First-principles data

bilayer of GaSe-type Ga2SSe (S-Ga-Ga-Se from the bottom) on ZrS2 in AbC BaaB stacking, anion positions in capital letters, lowest plane first, strained to remove the lattice mismatch by optB86b-vdW (remark: not checked against measurements; sensitive to the choice of valence shells) → energy relative to AbC AccA stacking 11.24 meV per unit cell, interlayer distance between facing atomic planes 3.077 Å
bilayer of GaSe-type Ga2SSe (S-Ga-Ga-Se from the bottom) on SnS2 with its upper layer shifted 5/12 of the cell's long diagonal from AbC CbbC stacking, notation read upward, anions as capital letters, coherently strained to a shared lattice, AbC-AccA at 1/3 by r²SCAN+rVV10 (remark: not checked against measurements) → energy relative to AbC AccA stacking 8.51 meV per unit cell, interlayer distance between facing atomic planes 3.190 Å, electrostatic potential offset between vacuum plateaus (top minus bottom) 247.8 mV
bilayer of GaSe-type Ga2SeTe (Se-Ga-Ga-Te from the bottom) on SnSe2 midway between AbC AccA and AbC BaaB stacking, anion positions in capital letters, lowest plane first, strained to remove the lattice mismatch by optB86b-vdW (remark: not checked against measurements; rough, as the gap is nearly or fully closed; sensitive to the choice of valence shells) → energy relative to AbC AccA stacking 18.15 meV per unit cell, interlayer distance between facing atomic planes 3.200 Å